formula, symmetry, system, theory, remark, result
free pair of neutral argon and titanium atoms, -, "spin-polarized (unrestricted), lowest state found", scalar-relativistic r2SCAN, -, net number of unpaired spins (1.8 Å apart) 4; net number of unpaired spins (2 Å apart) 4; net number of unpaired spins (2.2 Å apart) 4; net number of unpaired spins (2.4 Å apart) 4; net number of unpaired spins (2.6 Å apart) 4; net number of unpaired spins (2.8 Å apart) 4
adlayer of Me-amd on Al-terminated θ-CuAl2(001), -, "1.83 nm² cell, Me-amd: N,N'-dimethylacetamidinate", rev-vdW-DF2, not checked against measurements, "mean formation energy per adsorbate (3.8 per nm², against CH4(g), NH3(g) and H2(g)) 3.06 eV"
the reaction H2* → 2 H* on Ir(111) precovered with 3.1 acac per nm², -, "1.61 nm² cell, acac: acetylacetonate", harmonic transition-state theory on RPBE//rev-vdW-DF2, "the layer rearranges into a lower form than its reference; the layer has a lower arrangement that the search missed; the search may have missed a lower arrangement of the layer; no saddle, as the path falls straight to the products", "log10 of the backward rate constant in s⁻¹ (300 °C, per site at unit coverages) 8.9"
Mo(110) with 5.4×10¹⁴ Cl/cm² on its terrace, -, "etch step *MoOCl2 + *Cl → MoOCl3(g) (the Mo is an adatom, and takes Cl from the terrace), in-plane supercell area: 1.12 nm2", r2SCAN+rVV10, not checked against measurements; the open-shell product is less sure; the saddle may be that of another motion, "overall barrier (largest rise from any state to a later one, desorption included) 5.08 eV"
H-terminated Ge(111), -, "neutral B atom on Ge's site, 1.25 nm² simulation cell", r2SCAN+rVV10, this method missed its lab check, "segregation energy from the eighth atomic layer to the top atomic layer (negative if favourable) -0.36 eV; segregation energy from the eighth atomic layer to the second atomic layer (negative if favourable) -0.10 eV; segregation energy from the eighth atomic layer to the third atomic layer (negative if favourable) -0.04 eV; segregation energy from the eighth atomic layer to the fourth atomic layer (negative if favourable) 0.01 eV; segregation energy from the eighth atomic layer to the top atomic layer, with that site's H gone to the gas as ½ H2 (negative if favourable) 0.63 eV"
Cl_i in a-In-Ga-Zn-O (In:Ga:Zn = 3:1:1), -, "at a site where it is a chloride anion at net charge -1, Cl bound to In neighbors at 2.62 and 2.80 Å, electron chemical potential at the CBM, μ_Cl = ½μ(Cl₂)", DFT-r2SCAN, a learned potential made the glass; not checked against measurements; one site in one model, formation energy (charge -1) -0.49 eV
reaction Mo((CH3)3CN)2(N(CH3)2)2* → Mo(CH3C(CH2)(CH3)N)((CH3)3CN)(N(CH3)2)2* + H* on Si-terminated tetragonal MoSi2(112), -, -, r2SCAN+rVV10//rev-vdW-DF2, the same calculation in rev-vdW-DF2 missed its lab check, activation barrier from the adsorbed reactant 1.89 eV; energy of the transition state relative to the gas-phase reactant -1.58 eV
"scandium-doped Hf₀.₅Zr₀.₅O₂, monoclinic P21/c polymorph, 6.25% cation-site substitution, 1.56% of O sites vacant as compensation", -, "in-plane lattice fixed to the polar phase's (001) plane at -2% biaxial strain, most stable orientation of this phase, one Hf₁₅Zr₁₅Sc₂O₆₃ special quasirandom structure", r2SCAN+rVV10, -, monoclinic angle 98.0 degrees; volume per cation site 33.63 Å³; mean in-plane stress (positive if tensile) -9.7 GPa
one Cl atom replacing one O atom in amorphous In-Ga-Zn oxide (In:Ga:Zn atomic ratio 1:4:1), -, "O site, bond lengths before defect formation: 1.91 Å to Ga, 1.92 Å to Zn, 2.44 Å to In, εF at CBM, vs. ½Cl₂ and ½O₂", DFT-HSE06, a learned potential made the glass; not checked against measurements; one site in one model; includes a lasting rearrangement of the glass, formation energy (charge -1) 3.50 eV
third transition state in the aqueous cleavage of the Si-N bond of Si(OSiH3)2(OH)-NHSiH3 (a cluster model of silicon oxynitride) by F⁻, -, "3 further explicit waters, etchant at 1 mol/L, associative path; at this point: H transfer", B3LYP-D4/C-PCM, -, Si-N distance (bond to the leaving group) 2.045 Å; magnitude of the imaginary frequency 460 cm-1
surface reaction SiCl₂CH₂CHCH₂(a) → CH₂CHCH₂(a) + SiCl₂(a) over Si-terminated IrSi(011) (axes b < a < c), -, -, harmonic transition-state theory on rev-vdW-DF2, this method missed its lab check on barriers, "log10 of the forward rate constant in s⁻¹ (200 °C) 5.5; log10 of the forward rate constant in s⁻¹ (300 °C) 7.0; log10 of the forward rate constant in s⁻¹ (400 °C) 8.0; log10 of the backward rate constant in s⁻¹ (300 °C, per site at unit coverages) 3.9"
"Ru(0001), with a quarter layer of O in hcp hollows (2×2)", -, "etch step *Ru + *OH + HBr(g) → *Ru-Br + H2O(g) (HBr turning OH into H2O; once the site has reacted with 1 HBr), 1.01 nm² cell", r2SCAN+rVV10, the reference surface relaxed to a lower form; the saddle covers only a later part of the step; the saddle may be that of another motion, zero-point correction to the activation barrier (from the start of the path) 0.00 eV; zero-point correction to the transition-state energy (relative to the separated reactants) 0.18 eV
gaseous B(SiMe3)Cl2, -, name: dichloro(trimethylsilyl)borane, ωB97X-D3(BJ), -, zero-point energy 3.225 eV
monoclinic HfZrO₄ (hafnium zirconium oxide), #7, "copper incorporated on the hafnium sublattice (Cu_Hf), total magnetic moment 1 μB for q = -2 and 0 μB for q = -3", DFT-r2SCAN, the host also self-traps holes; such energies were too low in their lab check, vertical emission energy if radiative (hole capture at charge -3) 1.66 eV; vertical photoionization energy (hole release from charge -2) 3.99 eV
4H-SiC, P63mc, "Be on C's site, on the quasi-cubic site of C, net spin 1 μB at charge -1 and 0 μB at charge -2", HISS, the same atoms are lower as another defect; such values missed their lab check, vertical emission energy if radiative (electron capture at charge -1) 0.66 eV; vertical photoionization energy (electron release from charge -2) 1.57 eV; vertical emission energy if radiative (hole capture at charge -2) 2.11 eV; vertical photoionization energy (hole release from charge -1) 3.03 eV
gaseous SiHMe3, -, name: trimethylsilane, PBE0-D3(BJ)//ωB97X-D3(BJ), not checked against measurements, vertical ionization energy 10.48 eV; adiabatic ionization energy 9.49 eV
180° polarization domain wall on (101̄0) in wurtzite-structure Al₀.₉₁₇Gd₀.₀₈₃N, -, "zigzag IDB* wall, 1 random configuration, cell size 216 sites", LDA on r2SCAN+rVV10 geometries, not checked against measurements, "wall energy 194 mJ/m²; mean barrier for the wall to move one step, held flat 515 mJ/m²"
"HCO adsorbate on Mo₃Si(110), Si-terminated", -, -, rev-vdW-DF2, -, shortest bond from adsorbate C to surface Si 2.03 Å; shortest bond from adsorbate C to surface Mo 2.16 Å; shortest bond from adsorbate O to surface Mo 2.03 Å; C-H bond length within the adsorbate 1.11 Å; C-O bond length within the adsorbate 1.36 Å
Si vacancy near the interface of SiO2 on Si(001) under 1.5% biaxial compression, -, "7.7 Å into the Si from interface 1, at a site bonded to 4 Si", HISS, one site in one model; one charge is only metastable; the same calculation in HSE06 missed its lab check, transition level above valence band of Si (+2/+1) -0.22 eV
orthorhombic Sr₂PbGe₂ (strontium lead germanide), #65, "at the r2SCAN equilibrium geometry, lattice constants ordered a < c < b", r2SCAN with spin–orbit coupling + Boltzmann transport with a constant relaxation time, the same calculation in r2SCAN missed its lab check on Hall coefficients for a constant mean free path; a component's sign depends on the scattering that is assumed, ordinary weak-field Hall coefficient at 295 K (negative if electron-like) (field along a) 0.421 ×10⁻¹⁰ m³/C; ordinary weak-field Hall coefficient at 295 K (negative if electron-like) (field along b) -1.73 ×10⁻¹⁰ m³/C; ordinary weak-field Hall coefficient at 295 K (negative if electron-like) (field along c) 7.48 ×10⁻¹⁰ m³/C; ordinary weak-field Hall coefficient at 295 K (negative if electron-like) (averaged over directions) 2.06 ×10⁻¹⁰ m³/C
gaseous CoCp(C2H4)2⁻, -, "doublet, anion of: (cyclopentadienyl)bis(ethylene)cobalt", ωB97X-D3(BJ), -, shortest Co-C distance (center to ligand) 2.050 Å; longest Co-C distance (center to ligand) 2.430 Å; C2H4-Co-C2H4 angle 105 degrees; smallest C2H4-Co-Cp angle 126 degrees; largest C2H4-Co-Cp angle 129 degrees
oxygen vacancy (V_O) in amorphous gallium zinc oxide with Ga:Zn = 1:2, -, "structure 6, 156 atoms per cell", r2SCAN + transition-state theory, a learned potential made the glass; not checked against measurements, "log10 of the defect's diffusivity in cm²/s (charge +2, at 100 °C) -16.3; log10 of the defect's diffusivity in cm²/s (charge +2, at 200 °C) -13.0; log10 of the defect's diffusivity in cm²/s (charge +2, at 300 °C) -11.0; log10 of the defect's diffusivity in cm²/s (charge +2, at 400 °C) -9.6"
gas-phase dissociation TiCl3(StBu) → TiCl3 + StBu, -, -, PBE0-D3(BJ)//ωB97X-D3(BJ), not checked against measurements, bond dissociation energy at 0 K 2.71 eV
polar orthorhombic ZrO₂, -, "hydrogen incorporated on the oxygen sublattice (H_O), 4a site, nearest neighbours 3 Zr + 1 O, d_avg = 2.23 Å", DFT-HSE06, the carriers may be the host's own; a further charge may be stable; this method missed its lab check, highest stable charge 1 e; lowest stable charge -1 e
"HfCl4 adsorbed on bare Si0.5Ge0.5(100), with buckled dimers (p(2×2))", -, "coverage 0.82 per nm², intact", RPBE-D3//r2SCAN+rVV10, the same calculation in r2SCAN+rVV10 missed its lab check; one random arrangement of the alloy, adsorption energy (negative if bound) -0.92 eV
Sc-substituted wurtzite AlN (16.7% cation-site substitution), -, "(0001) film, +1% epitaxial strain, one Al₄₀Sc₈N₄₈ SQS supercell", DFT-r2SCAN, not checked against measurements, lattice constant a 3.215 Å; lattice constant c 4.963 Å
β-Si₃N₄, -, "interstitial gold (Auᵢ), most favourable atomic arrangement for each defect charge", DFT-HSE06, not checked against measurements, "change in formation energy at a hydrostatic volume change of -1.5% (charge +1, Fermi level at the valence band top) 116 meV; change in formation energy at a hydrostatic volume change of +1.5% (charge +1, Fermi level at the valence band top) -111 meV; change in formation energy at -2% biaxial strain in the (001) plane (charge +1, Fermi level at the valence band top) 377 meV; change in formation energy at +2% biaxial strain in the (001) plane (charge +1, Fermi level at the valence band top) -305 meV; change in formation energy at -1% strain under uniaxial stress along [100] (charge +1, Fermi level at the valence band top) 56 meV; change in formation energy at +1% strain under uniaxial stress along [100] (charge +1, Fermi level at the valence band top) -43 meV"
polar dissociation of an isolated PO₂ molecule to PO⁺ and O⁻ by electron impact, -, -, CCSD(T)//ωB97X-D3(BJ), not checked against measurements, thermochemical threshold energy at 0 K 12.06 eV
α-Al2O3, R-3c, "C on Al's site next to Ge on Al's site, charge +2, atom: O with 1 C at 1.30 Å and 1 Al at 2.02 Å, 1.3 Å from the defect", r2SCAN ΔSCF, such values missed their lab check, core-level O 1s binding-energy shift (relative to the perfect crystal) 3.15 eV; initial-state part of the O 1s shift (relative to the perfect crystal) 3.24 eV; final-state (screening) part of the O 1s shift (relative to the perfect crystal) -0.09 eV
neutral Se atom interacting with a second neutral Se atom in vacuum, -, "ΔE = E_pair − ΣE_atom, lowest electronic state identified", scalar-relativistic MP2, not checked against measurements, interaction energy (0.7 Å apart) 580.0 eV; interaction energy (0.8 Å apart) 336.7 eV; interaction energy (0.9 Å apart) 206.8 eV; interaction energy (1 Å apart) 132.1 eV; interaction energy (1.1 Å apart) 85.63 eV; interaction energy (1.2 Å apart) 55.15 eV
Si–N bond cleavage by aqueous NH₂O⁻ in the silicon nitride cluster model Si(NH₂)₃-NHSiH₃, -, "extra explicit waters: 3, etchant: 1 M, mechanism: associative", ωB97M-V/C-PCM//B3LYP-D4, this method missed its lab check; ωB97M-V's Si-N barriers are far below those from measured etch rates, "Gibbs energy barrier at 25 °C (largest rise from the reactants or any minimum reached first) 70.3 kJ/mol; log10 of the Eyring rate per bond in s⁻¹ (25 °C, 1 mol/L of etchant) 0.5"
"hydroxylated monoclinic HfO2(-111), with 2.3 terminal OH and 2.3 bridging OH per nm²", -, "C atom (in C5HF6O2; bonded to O and 2 C; one of 2 alike) of reacted hexafluoroacetylacetone (enol) (split into C5HF6O2 (on Hf) and H (on O)), coverage 0.76 per nm²", HSE06 ΔSCF on r2SCAN+rVV10 geometries, "not checked against measurements; other products may be lower; less sure, as electrons probably drifted into a level that the hole pulls down", "core-level C 1s binding-energy shift (relative to C bonded to O and 2 C in gaseous Hhfac, 1.23, 1.43 and 1.54 Å from its heavy neighbours) -1.60 eV"